Computed values

The reaction Ti(CH3)3* + F* + Al(CH3)3(g) → Ti(CH3)4* + AlF(CH3)2(g) at a top Ti atom (originally bonded to 4 O and 2 F) on anatase TiO2(101) after fluorination to 10.3 F nm⁻² (1.16 nm^2 surface supercell) was studied in RPBE//r2SCAN+rVV10 (remark: not checked against measurements; a state may be metastable), where its reaction energy ΔE for taking up the ligand equals -0.17 eV.
The reaction Sc(acac)2* + F* + Hacac(g) → Sc(acac)3* + HF(g) at a top Sc atom (originally bonded to 6 F) on sixfold-coordinated site on ScF3(100) (1.62 nm^2 surface supercell) was studied in RPBE//r2SCAN+rVV10 (remark: not checked against measurements; a state may be metastable; crowded by its periodic images), where its reaction energy ΔE for taking up the ligand equals 2.60 eV.
The reaction LaBr* + F* + SiBr4(g) → LaBr2* + SiFBr3(g) at a top La atom (originally bonded to 9 F) on LaF3(0001) (1.33 nm² cell) was studied in HSE06-D3(BJ)//r2SCAN+rVV10 (remark: not checked against measurements), where its reaction energy ΔE for taking up the ligand equals -0.82 eV.
The reaction InCl3* + CH3CN(g) → InCl3(CH3CN)* at a top In atom (originally bonded to 5 O) on clean In2O3(111) surface of the bixbyite phase (1.78 nm^2 surface supercell) was studied in r2SCAN+rVV10 (remark: not checked against measurements; a state may be metastable; the last uptake includes an O atom's return to its site), where its reaction energy ΔE for taking up the ligand equals -0.61 eV.
The reaction HfH2* + F* + SiH4(g) → HfH3* + SiH3F(g) at a top Hf atom (originally bonded to 6 F) on amorphous-state HfF4 (1.39 nm^2 surface supercell) was studied in HSE06-D3(BJ)//r2SCAN+rVV10 (remark: not checked against measurements; includes a rearrangement of the surface; one site of one small amorphous model), where its reaction energy ΔE for taking up the ligand equals 0.67 eV.
The reaction MgH* + F* + SiH4(g) → MgH2* + SiH3F(g) at a top Mg atom (originally bonded to 5 F) on MgF2 (110) (1.58 nm^2 surface supercell) was studied in rev-vdW-DF2//r2SCAN+rVV10 (remark: not checked against measurements; a state may be metastable), where its reaction energy ΔE for taking up the ligand equals 1.38 eV.
The reaction Mn* + TMEDA(g) → Mn(TMEDA)* (TMEDA = tetramethylethylenediamine) at a top Mn atom (originally bonded to 5 Cl) on MnCl2(10-14) (1.58 nm² cell) was studied in HSE06-D3(BJ)//r2SCAN+rVV10 (remark: not checked against measurements), where its reaction energy ΔE for taking up the ligand equals -1.58 eV.
Within HSE06-D3(BJ)//r2SCAN+rVV10, the reaction In(Me2amd)2* + F* + H(Me2amd)(g) → In(Me2amd)3* + HF(g) (Me2amd = N,N'-dimethylacetamidinate) at a top In atom (originally bonded to 6 F) on InF3 (01-12) (1.17 nm^2 surface supercell) (remark: not checked against measurements; a state may be metastable; crowded by its periodic images) is found to have a reaction energy ΔE for taking up the ligand of 0.24 eV.
Within HSE06-D3(BJ)//r2SCAN+rVV10, the reaction CuBr* + Cl* + HBr(g) → CuBr2* + HCl(g) at a top Cu atom (originally bonded to 4 Cl) on CuCl2 (001) (1.67 nm^2 surface supercell) (remark: not checked against measurements; a lower magnetic state may exist) is found to have a reaction energy ΔE for taking up the ligand of -0.20 eV.
The reaction Al* + F* + CF3COOH(g) → Al(CF3COO)* + HF(g) at a top Al atom (originally bonded to 3 O and 3 F) on fluorinated α-phase Al2O3(0001) with 15.3 F per square nanometre (1.37 nm^2 surface supercell) was studied in ωB97M-V//r2SCAN+rVV10 (remark: not checked against measurements), where its reaction energy ΔE for taking up the ligand equals 0.74 eV.
Within r2SCAN+rVV10, the reaction Hf(dmae)* + Hdmae(g) → Hf(dmae)2* + H* (on O) (dmae = 2-dimethylaminoethoxide) at a top Hf atom (originally bonded to 6 O) on bare monoclinic HfO2(-111) (1.31 nm² cell) (remark: not checked against measurements; a state may be metastable; crowded by its periodic images) is found to have a reaction energy ΔE for taking up the ligand of -2.13 eV.
Within rev-vdW-DF2//r2SCAN+rVV10, the reaction Ga(OCH3)* + CH3OH(g) → Ga(OCH3)2* + H* (on O) at a top Ga atom (originally bonded to 3 O) on bare (010) surface of β-Ga2O3 (1.37 nm^2 surface supercell) (remark: not checked against measurements; the surface is metastable, as it has a lower form) is found to have a reaction energy ΔE for taking up the ligand of -2.40 eV.